Calculated properties

DFT-PBEsol gives a neutral titanium vacancy (V<sub>Ti</sub>) (next to 8 Ti) in Ti<sub>4</sub>Co<sub>3</sub> [R-3] (28-atom supercell, Ti-rich conditions) an energy of formation of 0.22 eV.
HSE06+D3(BJ) gives a neutral interstitial copper atom (Cu<sub>i</sub>) in I (iodine) [P2/c] (vs. pure elements, 32 atoms/cell) (remark: doubtful: it includes the strain energy of another functional's geometry) an energy of formation of 0.90 eV.
MACE-MPA-0 (machine-learned potential) predicts that a neutral sulfur vacancy (V<sub>S</sub>) (site 2 of 4) in W<sub>2</sub>S<sub>2</sub>SeTe [P3m1] (vs. pure elements, 36 atoms/cell) (remark: doubtful: it includes the strain energy of another functional's geometry) has an energy of formation of 3.03 eV.
DFT-r2SCAN gives a neutral nitrogen vacancy (V<sub>N</sub>) (site 1 of 2) in Hf<sub>5</sub>Al<sub>2</sub>N<sub>3</sub> [R-3m] (vs. pure elements, 40 atoms/cell) an energy of formation of 4.75 eV.
PET-OMat-S (machine-learned potential) gives a neutral nitrogen vacancy (V<sub>N</sub>) (site 2 of 8) in In<sub>3</sub>GaAl<sub>4</sub>N<sub>8</sub> [Cm] (vs. pure elements, 32 atoms/cell) an energy of formation of 3.13 eV.
DFT (LDA) predicts that a neutral lithium vacancy (V<sub>Li</sub>) (site 1 of 6) in Li<sub>3</sub>TaO<sub>4</sub> (lithium orthotantalate) [P2/c] (vs. pure elements, 48 atoms/cell) (remark: doubtful: it includes the strain energy of another functional's geometry) has an energy of formation of 5.41 eV.
mBEEF gives a neutral lithium vacancy (V<sub>Li</sub>) in LiMgFeO<sub>3</sub> [C2] (vs. pure elements, 36 atoms/cell) (remark: doubtful: it includes the strain energy of another functional's geometry) an energy of formation of 4.01 eV.
DFT-r2SCAN gives a neutral indium-on-hafnium antisite (In<sub>Hf</sub>) (6-fold site) in Hf<sub>4</sub>InN<sub>3</sub> [P6<sub>3</sub>/mmc] (vs. pure elements, 48 atoms/cell) (remark: doubtful) an energy of formation of 5.21 eV.
DFT-PBEsol gives a neutral sulfur vacancy (V<sub>S</sub>) (next to 1 Hf and 2 Zr) in a sheet of HfZr<sub>2</sub>S<sub>3</sub>Se<sub>3</sub> (vs. pure elements, 27 atoms/cell) (remark: doubtful) an energy of formation of 3.15 eV.
BEEF-vdW gives a neutral native arsenic interstitial (As<sub>i</sub>) in Sr<sub>2</sub>Pd<sub>3</sub>AsP<sub>2</sub> [Immm] (vs. pure elements, 32 atoms/cell) (remark: doubtful: it includes the strain energy of another functional's geometry) an energy of formation of 2.39 eV.
PET-OMat-S (machine-learned potential) predicts that a neutral native carbon interstitial (C<sub>i</sub>) in HfTa<sub>2</sub>Nb<sub>2</sub>C<sub>5</sub> [C2/m] (vs. pure elements, 30 atoms/cell) has an energy of formation of 4.90 eV.
WC predicts that a neutral germanium vacancy (V<sub>Ge</sub>) in Cs<sub>2</sub>GeAs<sub>2</sub> [Ibam] (vs. pure elements, 30 atoms/cell) (remark: doubtful: it includes the strain energy of another functional's geometry) has an energy of formation of 3.56 eV.
DFT-PBEsol predicts that a neutral native indium interstitial (In<sub>i</sub>) in Ti<sub>3</sub>Au<sub>2</sub>In [P4/mmm] (vs. pure elements, 24 atoms/cell) (remark: doubtful: two programs disagree under PBEsol) has an energy of formation of 4.37 eV.
DFT-HSE06 predicts that a neutral native strontium interstitial (Sr<sub>i</sub>) in Sr<sub>3</sub>Ru<sub>4</sub>Sn<sub>4</sub> [I-42m] (vs. pure elements, 33 atoms/cell) (remark: doubtful: it includes the strain energy of another functional's geometry) has an energy of formation of 2.52 eV.
DFT-HSE06 gives a neutral titanium-on-zirconium antisite (Ti<sub>Zr</sub>) in ZrTiSn [P31m] (vs. pure elements, 27 atoms/cell) (remark: doubtful: it includes the strain energy of another functional's geometry) an energy of formation of 0.85 eV.
r2SCAN+D3(BJ) gives a neutral Sc antisite on the Sr site in O6 Ru1 Sc1 Sr2 [R-3] (30-atom supercell, referenced to the pure elements) (remark: not the ground state; doubtful: it includes the strain energy of another functional's geometry) an energy of formation of -0.34 eV.